r2SCAN+U predicts that MnO2 [P42/m] (T/K = 300) has a 3rd-order/2nd-order force ratio in percent for thermal displacements with classical statistics of 13, a percent of heat-carrying phonon scattering due to four-phonon processes of 3 and a percentage of κ_lat carried by phonon coherences of 0.00.
r2SCAN+U predicts that Sr3Fe2(SeO3)6 [R-3c] (at 600 K) has a 3rd-order/2nd-order force ratio in percent for thermal displacements with classical statistics of 22, a percent of heat-carrying phonon scattering due to four-phonon processes of 11 and a percentage of κ_lat carried by phonon coherences of 34.
DFT (r2SCAN) predicts that AgTaTeO6 [P-31c] (T/K = 300) has a 3rd-order/2nd-order force ratio in percent for thermal displacements with classical statistics of 14, a percent of heat-carrying phonon scattering due to four-phonon processes of 16 and a percentage of κ_lat carried by phonon coherences of 10.
r2SCAN+rVV10 gives HfSnS3 [Pnma] (T/K = 300) a 3rd-order/2nd-order force ratio in percent for thermal displacements with classical statistics of 18, a percent of heat-carrying phonon scattering due to four-phonon processes of 16 and a percentage of κ_lat carried by phonon coherences of 6.
DFT (r2SCAN) gives Bi2O2(SO4) [C2/c] (at 300 K) a 3rd-order/2nd-order force ratio in percent for thermal displacements with classical statistics of 13, a percent of heat-carrying phonon scattering due to four-phonon processes of 18 and a percentage of κ_lat carried by phonon coherences of 36.
r2SCAN+rVV10 predicts that B2S2O9 [C2] (T/K = 300) has a 3rd-order/2nd-order force ratio in percent for thermal displacements with classical statistics of 12, a percent of heat-carrying phonon scattering due to four-phonon processes of 13 and a percentage of κ_lat carried by phonon coherences of 2.
DFT (r2SCAN) predicts that loellingite FeAs2 (T/K = 600) has a 3rd-order/2nd-order force ratio in percent for thermal displacements with classical statistics of 17, a percent of heat-carrying phonon scattering due to four-phonon processes of 11 and a percentage of κ_lat carried by phonon coherences of 1.
r2SCAN+rVV10 gives WMo3Se2S6 [P-6m2] (T/K = 300) a 3rd-order/2nd-order force ratio in percent for thermal displacements with classical statistics of 12, a percent of heat-carrying phonon scattering due to four-phonon processes of 3 and a percentage of κ_lat carried by phonon coherences of 0.00.
DFT (r2SCAN) gives Cu4SnP10 [R3m] (at 300 K) a 3rd-order/2nd-order force ratio in percent for thermal displacements with classical statistics of 17, a percent of heat-carrying phonon scattering due to four-phonon processes of 15 and a percentage of κ_lat carried by phonon coherences of 6.
r2SCAN+U gives BaSr2Fe2O6 [I4/mmm] (T/K = 300) a 3rd-order/2nd-order force ratio in percent for thermal displacements with classical statistics of 16, a percent of heat-carrying phonon scattering due to four-phonon processes of 10 and a percentage of κ_lat carried by phonon coherences of 9.
r2SCAN+U predicts that FePdSbO6 [P-31c] (T/K = 600) has a 3rd-order/2nd-order force ratio in percent for thermal displacements with classical statistics of 18, a percent of heat-carrying phonon scattering due to four-phonon processes of 8 and a percentage of κ_lat carried by phonon coherences of 9.
r2SCAN+U predicts that MnF4 [I41/a] (at 600 K) has a 3rd-order/2nd-order force ratio in percent for thermal displacements with classical statistics of 24, a percent of heat-carrying phonon scattering due to four-phonon processes of 28 and a percentage of κ_lat carried by phonon coherences of 42.